Computed values

Task: estimate the r2SCAN result for the Ti-Fe-Ir-Ga compound TiFeIrGa (F-43m).
Answer: maximum local magnetic moment 0.84 μ_B, saturation magnetization 0.00 T and E(lowest non-FM order) − E(FM) -10 meV per magnetic atom